Simulation summary

Ga7P3As3Sb (Cm), neutral missing phosphorus atom (site 2 of 3), 42-atom cell, μ_i = μ_i(pure element) by PBEsol (remark: doubtful: it relaxed to a cell whose proportions differ from the given one's by over 8%) => formation energy 3.13 eV
Ba3Ti2O6 (I4/mmm) by PBEsol (remark: without LO-TO splitting) => highest zone-center phonon frequency 552 cm-1
MgCdZnSe3 (P3m1), As substituting for Se (next to 1 Cd and 3 Mg), 1 in 12 by PBEsol => substitution energy 2.61 eV
Ti3Pd4 (R-3), neutral Ti vacancy, 28-atom cell by HSE06 => density of states within about 0.4 eV of the Fermi level 0.635 states/eV per atom
Hf2RuAu6 (C2/m) by PBEsol => volume 17.1 Å³/atom
(100)-oriented AuAgIn surface (I4mm), 10.7 Å slab by r²SCAN (remark: doubtful) => work function 4.42 eV
L12 NbRu3 (Pm-3m) by r2SCAN+SOC => density of states within about 0.4 eV of the Fermi level 1.061 states/eV per atom
K4AgAuBr10 (P4mm) by PBEsol => volume 32.1 Å³/atom
Pt4CuSe8 (R-3m), sulfur-on-selenium substitution (3-fold site), 1 in every 16 substituted by HSE06 => density of states within about 0.4 eV of the Fermi level 0.162 states/eV per atom
CaCo4Sn6 (I-42m) by PET-OMat-S (machine-learned potential) => bulk modulus 96 GPa
ordered Ba0.5Sr0.5ZnSn (P-3m1) by PET-OMAD-S (machine-learned potential) => bulk modulus 38 GPa
(100)-oriented SmNi4Sn2 surface (I4/mcm), 7.6 Å slab by MACE-MPA-0 (machine-learned potential) => surface energy 1.30 J/m2